ZnGaInO$_{4}$ (#10), Hf–O complex (Hf$_\text{In}$–O$_\text{i}$), Ga and Zn ordered in rows, charge +1, on the In site with 6 O at 2.17 to 2.23 Å and the O site with 1 Ga at 1.94 Å and 3 In at 2.21 to 2.23 Å, atom: O with 1 O at 1.46 Å, 1 Ga at 1.98 Å and 1 Hf at 2.19 Å, part of the defect
functional: PBEsol ΔSCF on r2SCAN geometries
remark: such values missed their lab check
O 1s binding energy minus its site-averaged value in the defect-free lattice: 1.94 eV